[DFT (PBEsol)] EuCuOSe in No. 129, europium-site zirconium, site fraction 1/8: DOS near E_F (about ±0.4 eV) = 1.497 states/eV per atom, spin polarization around the Fermi energy = 88.47 %, net spin magnetization integrated over the cell = 43.53 μB, maximum site-projected spin moment = 6.160 μB
[r2SCAN+rVV10] TaPt2Ni in No. 59: E_form = -0.70 eV atom⁻¹
[HSE06 hybrid DFT] AlSb (aluminium antimonide) in No. 136, (100) slab, slab thickness = 11.2 Å: calculated band gap E_g = 0.75 eV [experimental value: bulk AlSb (zincblende, F-43m): band gap = 1.58 eV (300 K)]
[BEEF-vdW] Sr3Zn2Sn2 (100) surface in No. 71, slab thickness = 11.4 Å: DOS near E_F (about ±0.2 eV) = 0.697 states/eV per atom
[DFT-LDA] Sr2Au4AgZn3 in C222, Co substituting for Zn (5-fold site), 1 in 9: DOS near E_F (about ±0.4 eV) = 0.479 states/eV per atom, spin polarization around the Fermi energy = -20.37 %, net spin magnetization integrated over the cell = 1.444 μB, maximum site-projected spin moment = 1.475 μB
[DFT (PBEsol)] Sr4IrO6 in R-3c, Cd substituting for Ir, 1 in 4: energy of substitution = 0.44 eV
[r2SCAN meta-GGA] LaScGa2 in No. 123: unit-cell parameter a = 3.551 Å, cell length c = 7.121 Å
[r2SCAN+D3(BJ)-ATM+SOC] HfPt4S4Se6 in C2/m, neutral S vacancy (next to 2 Hf and 1 Pt), 30-atom cell, from the pure elements (remark: doubtful: it includes the strain energy of another functional's geometry): energy of formation = 2.51 eV
[DFT (PBEsol)] Ni2In2Bi in No. 156, bismuth-site silver, site fraction 1/6 (remark: doubtful): energy of substitution = -0.58 eV
[DFT (PBEsol)] SnCdHg2Se4 in No. 121 (remark: doubtful: the gap is so narrow that the bands may be crossed or inverted): calculated band gap E_g = 0.10 eV
[HSE06 hybrid DFT] BaAuZnIn in No. 160, indium-site germanium, site fraction 1/8: energy of substitution = 0.22 eV
[r2SCAN-L] Ag8Ga in No. 139, neutral gallium-on-silver antisite (next to 10 Ag and 2 Ga), calculated in a cell of 27 atoms: DOS near E_F (about ±0.4 eV) = 0.279 states/eV per atom
[r2SCAN meta-GGA] ReTe2 (rhenium ditelluride) in No. 205, (001) slab, slab thickness = 13.1 Å: surface energy per unit area = 0.63 J/m^2
[r2SCAN meta-GGA] BaCa6Mg2 in No. 123: unit-cell parameter a = 5.418 Å, cell length c = 13.04 Å
[r2SCAN meta-GGA] CsSrCaO6I in No. 146: bulk modulus = 72 GPa
[HISS] Y3ZrRh4 in No. 123, neutral zirconium monovacancy, calculated in a cell of 32 atoms: DOS near E_F (about ±0.4 eV) = 0.347 states/eV per atom